Calculated properties

compound  space group  system  theory  remark  result
Cs2NaNbOF5  I4mm  [110] axis strained by +1%, remaining dimensions unchanged  PBEsol  -  DOS near EF (about ±0.2 eV) 0.540 states/eV per atom; strain energy Es -0.620 meV/atom; σ (uniaxial, tension positive) 0.635 GPa
Ba2Y2O5  P4/mmm  -  SevenNet-0 (machine-learned potential)  without LO-TO splitting  highest optical phonon frequency at Γ 645 cm⁻¹
Ga7N3As3Sb  Imm2  -  LDA  doubtful: it includes the strain energy of another functional's geometry  formation energy -0.3 eV atom⁻¹
Sr2Ca2Sn3GeN4  Pm  -  r2SCAN  -  DOS near EF (about ±0.4 eV) 0.176 states/eV per atom
orthorhombic cesium lead bromide  -  -  r2SCAN  -  strong-absorption onset (α = 10 μm⁻¹) 4.190 eV; reflectivity at 589 nm 12.47 %; refractive index at a wavelength of 589 nm 2.092; Im(ñ) at 589 nm 0.000; refractive index at a wavelength of 193 nm 1.232; Im(ñ) at 193 nm 1.503
TiSiC2  P-4m2  -  PBEsol  -  wavenumber of the lowest-lying optical phonon at the Brillouin zone centre (negative if imaginary) 255.5 cm⁻¹
U2SbN2  P-3m1  -  LDA  doubtful  formation energy -1.2 eV atom⁻¹
cesium hexafluoroaluminate  I4/mmm  -  r2SCAN  doubtful  directionally averaged hole effective mass (harmonic mean) 3.954 m₀
InAlAs2  P3m1  -3% biaxial strain parallel to (11-20)  LAK  -  calculated smallest direct gap 1.422 eV
Ta3Co2Mo4  P-3m1  -  r2SCAN  -  crystallographic density Dx 12.43 g/cm^3; avg. NN distance rNN 2.668 Å; a-axis lattice constant 4.465 Å; c lattice constant 8.080 Å; mean distance d_avg of the 14 nearest atoms from the Co site 2.899 Å
RbKBa2Sb2  P-6m2  -  r2SCAN  -  formation energy -1.0 eV atom⁻¹
C6H15Cl3CuN2O  Pna2_1  -  HSE06+D3(BJ)  -  maximum atom-resolved spin moment 0.696 μB